First-principles data

Ti_Ru at the Σ5 (310)[001] STGB of CsCl-type RuAl, substitutional at a Ru site 1.2 Å from the GB plane, one solute per 0.84 nm²
functional: DFT (r2SCAN)
remark: not checked against measurements
segregation energy E_seg (zero: solute substituting in bulk RuAl, negative: bound): 0.25 eV

Mn substituting for Al at the coincidence interface of RuAl(110) with Ti-terminated TiN(111), substituting on the most open Al site, one solute atom per 1.64 nm², matched at 13:21 surface cells, rotated by 11.3°, TiN strained by 1.7% and -1.2%
functional: DFT (r2SCAN)
remark: not checked against measurements; an idealized interface, with no sites tried inside the TiN
segregation energy E_seg (zero: solute substituting in bulk RuAl, negative: bound): 0.16 eV